DFT results

Formula & Space group & Case & measured & Theory & Remark & Formation energy [eV per atom] \\
\hline
orthorhombic CdCaBaSb$_{2}$ & Cmc2$_{1}$, orthorhombic & - & - & r2SCAN+D3(BJ) & doubtful: it includes the strain energy of another functional's geometry & -1.06 \\
orthorhombic Re$_{2}$TaWTe$_{8}$ & Imm2, orthorhombic & - & - & r2SCAN+rVV10 & - & -0.05 \\
monoclinic SrH$_{4}$O$_{2}$Br$_{2}$ & C2/m, monoclinic & - & SrH4O2Br2 (phase not stated): formation enthalpy -1330 kJ/mol (single crystal) & DFT-LDA & doubtful: it includes the strain energy of another functional's geometry & -1.64 \\
hexagonal InAu$_{2}$ & P6$_{3}$/mmc, hexagonal & - & - & revTPSS & doubtful: it includes the strain energy of another functional's geometry & -0.10 \\
Sc4CSeS2 & Imma & Imma order with 62% unlike pairs & - & BLYP & doubtful: it includes the strain energy of another functional's geometry & -1.64 \\
CdWN2 & P63/mmc & - & - & DFT-LDA & doubtful: it includes the strain energy of another functional's geometry & -0.36 \\
triclinic Mg$_{2}$SiGeP$_{2}$As$_{2}$ & P1, triclinic & P1-ordered, unlike-pair fraction 50% & - & r2SCAN meta-GGA & - & -0.42 \\
tetragonal Ga$_{3}$Fe$_{4}$Ge & P4/mmm, tetragonal & - & - & TM & doubtful: it includes the strain energy of another functional's geometry & -0.14 \\
rhombohedral ZnPt$_{4}$Hf$_{2}$Mg & R-3m, rhombohedral & - & - & r2SCAN+SOC & - & -0.96 \\
LaGaPBi & C2221 & - & - & r2SCAN meta-GGA & - & -0.78 \\
orthorhombic Al$_{5}$Rh$_{6}$Ti & Cmmm, orthorhombic & - & - & r2SCAN meta-GGA & - & -1.14 \\
rhombohedral GaTlSeTe & R3m, rhombohedral & - & - & r2SCAN+D3(BJ) & doubtful: it includes the strain energy of another functional's geometry & -0.28 \\
NaBaZnBi & F-43m & - & - & MACE-MPA-0 (machine-learned potential) & - & -0.42 \\
trigonal AlMoNbC & P-3m1, trigonal & - & - & RPA@r2SCAN & - & -0.40 \\
trigonal Al$_{3}$Cu$_{2}$Ag & P-3m1, trigonal & - & - & HSE06 hybrid DFT & doubtful: it includes the strain energy of another functional's geometry & -0.04 \\
tetragonal Ga$_{5}$CoZr & P4/mmm, tetragonal & - & - & DFT-LDA & doubtful: it includes the strain energy of another functional's geometry & -0.49 \\